Calculated properties

When an O atom (bonded to 2 Ga and 1 Zn at 1.80 to 1.95 Å) in amorphous InGaZnO4 of low density (5.24 g/cm³) (defect-free, quenched sample 3) is calculated with r2SCAN with semicore states (remark: such values missed their lab check; a learned potential made the glass), the ¹⁷O QCC (C_Q) is 5.11 MHz.